DFT results

PBEsol on r²SCAN+rVV10 geometries predicts that a TiN(111)/t-ZrO₂(100)/TiN(111) capacitor (P42/nmc film, Ti-terminated electrodes) under short-circuit boundary conditions (8 cation planes thick, clamped to the polar phase's lattice, pseudocubic indices, fourfold axis in the plane along the polar phase's long axis, rock-salt TiN strained to fit the film, abrupt single-domain model) (remark: not checked against measurements; a band edge is near the Fermi level in r2SCAN+rVV10, so carriers may spill into the film) has a strength of the electric field in the film perpendicular to its plane of 0.0 MV/cm.

PBEsol on r²SCAN+rVV10 geometries gives a short-circuited Mo(111)/Hf₀.₅Zr₀.₅O₂(111)/Mo(111) capacitor with the film in the ferroelectric Pca2_1 phase (6 cation planes thick, ordered alloy, bcc Mo strained to fit the film, abrupt single-domain model, polarization counted from cubic fluorite) (remark: not checked against measurements; the electrode is strained by up to 7.2%) an out-of-plane electric field E_film (negative if opposed to the polarization P) of 1.7 MV/cm.

TASK on r²SCAN+rVV10 geometries gives a short-circuited metal-ferroelectric-metal capacitor of P4mm PbTiO₃(001) with RuO₂-terminated SrRuO₃(001) as the metal (17 cation planes thick, ending in PbO, cubic perovskite SrRuO3 strained to fit the film, abrupt single-domain model, with Ba in place of all the outermost cations at its top interface, polarized away from the top interface) (remark: not checked against measurements; sensitive to spin; a band edge is near the Fermi level in r2SCAN+rVV10, so carriers may spill into the film) an out-of-plane electric field E_film (negative if opposed to the polarization P) of -5.1 MV/cm.

PBEsol on r²SCAN+rVV10 geometries gives an orthorhombic (Pca2_1) ZrO₂(111) ferroelectric capacitor with Mo-terminated MoN(0001) electrodes at zero bias (6 cation planes thick, NiAs-type MoN strained to fit the film, abrupt single-domain model, polarization counted from cubic fluorite) (remark: not checked against measurements; the film became distorted at an interface) an out-of-plane electric field E_film (negative if opposed to the polarization P) of -1.3 MV/cm.

PBEsol on r²SCAN+rVV10 geometries predicts that a shorted capacitor of wurtzite AlN (0001) between Pd(111) electrodes (8 cation planes thick, fcc Pd strained to fit the film, abrupt single-domain model) (remark: not checked against measurements) has an out-of-plane electric field E_film (negative if opposed to the polarization P) of -2.0 MV/cm.

PBEsol on r²SCAN+rVV10 geometries predicts that a short-circuited metal-ferroelectric-metal capacitor of P4mm PbZr₀.₅Ti₀.₅O₃(001) with NbO₂-terminated SrNbO₃(001) as the metal (17 cation planes thick, ending in PbO, ordered alloy, cubic perovskite SrNbO3 strained to fit the film, abrupt single-domain model) (remark: not checked against measurements; sensitive to spin; carriers spilled into the film in r2SCAN+rVV10, so barriers and fields reflect a pinned band edge, not the interface) has an out-of-plane electric field E_film (negative if opposed to the polarization P) of -1.3 MV/cm.

PBEsol on r²SCAN+rVV10 geometries predicts that (001)-oriented polar orthorhombic Hf₀.₅Zr₀.₅O₂ (space group Pca2_1) between short-circuited (110)-oriented tungsten electrodes (8 cation planes thick, ordered alloy, bcc W strained to fit the film, abrupt single-domain model, polarization counted from cubic fluorite, with W in place of all the outermost cations and 1 O added for each outermost cation at its top interface, polarized toward the top interface) (remark: not checked against measurements) has an out-of-plane electric field E_film (negative if opposed to the polarization P) of -1.0 MV/cm.

r²SCAN+rVV10 predicts that an orthorhombic (Pca2_1) Hf₀.₅Zr₀.₅O₂(001) ferroelectric capacitor with C-terminated TiC(111) electrodes at zero bias (8 cation planes thick, ordered alloy, rock-salt TiC strained to fit the film, single domain, polarization counted from cubic fluorite) (remark: not checked against measurements; an electrode reconstructed; an interface reacted) has an out-of-plane electric field E_film (negative if opposed to the polarization P) of 1.2 MV/cm.